| formula | space group | case | theory | result |
|---|---|---|---|---|
| VMoC2 | P3m1 | 4 + 4 superlattice | LDA | computed energy gap 0.00 eV |
| NaInAs | C2/m | - | PBEsol | heat of formation -0.32 eV atom⁻¹ |
| Nb5Cu | Cmmm | - | mTASK | computed energy gap 0.00 eV |
| delafossite copper scandium oxide | R-3m | - | MS2 | optical transition energy (median) 5.470 eV |
| Ag6InSn | Cmmm | 1 + 1 superlattice | r²SCAN | heat of formation 0.00 eV atom⁻¹ |
| vanadium ditelluride | P-3m1 | - | LDA+SOC | density of states within about 0.4 eV of the Fermi energy 1.009 states/eV per atom; largest atomic spin magnetic moment 1.024 μ_B; maximum on-site orbital magnetic moment (absolute value) 0.016 μ_B |
| CsLaCdS3 | Cmcm | - | LDA | conduction-band effective mass 0.31 mₑ |
| TaNi3AlGa | Pmmm | 1 + 1 superlattice | r²SCAN | heat of formation -0.43 eV atom⁻¹ |
| PdAg2Se | Cmcm | - | HSE06 | computed energy gap 0.00 eV |
| BaSrCu2Si4 | Amm2 | 1 + 1 superlattice | HSE06 | heat of formation -0.28 eV atom⁻¹ |
| Ba2MoWO8 | I-4 | 1 + 1 superlattice | mTASK | computed energy gap 5.50 eV |
| Ti2Ta2Ru2Co3Ni3 | R3m | 1 + 1 superlattice | MACE-MPA-0 (machine-learned potential) | heat of formation -0.27 eV atom⁻¹ |